First-principles data

MgZn2O3 in Imm2, (010) surface, 19.6 Å film; SevenNet-l3i5+D3(BJ) (machine-learned potential); surface energy: 1.2 J/m²
FeAl in Pm-3m, (110) surface, 8.3 Å film; CHGNet 0.3.0 (machine-learned potential); surface energy: 1.2 J/m²
HfNbAlC(112̄0) slab in P3̄m1, no. 164, slab thickness = 8.0 Å; DFT (PBEsol) (remark: doubtful: it includes the strain energy of another functional's geometry); surface energy: 2.7 J/m²
ScIn₂N₃(100) slab in Cmc2₁, no. 36, slab thickness = 5.3 Å; PET-OMat-S+D3(BJ) (machine-learned potential); surface energy: 1.7 J/m²
ThSi2 in I41/amd, (110) surface, 5.8 Å film; MACE-MPA-0 (machine-learned potential); surface energy: 1.0 J/m²
rock-salt HfN(110) slab in Fm3̄m, no. 225, slab thickness = 11.3 Å; rVV10 (remark: doubtful: it includes the strain energy of another functional's geometry); surface energy: 2.8 J/m²
TiSe in Pnma, (100) surface, 16.0 Å film; PET-OMAD-S (machine-learned potential) (remark: doubtful: the cells may differ in a second way, such as a distortion that only some of them made, so their differences needn't come from the stated change); surface energy: 1.7 J/m²
TiW₂(100) slab in C2/m, no. 12, slab thickness = 3.9 Å; DFT (r2SCAN) (remark: doubtful: it includes the strain energy of another functional's geometry); surface energy: 3.0 J/m²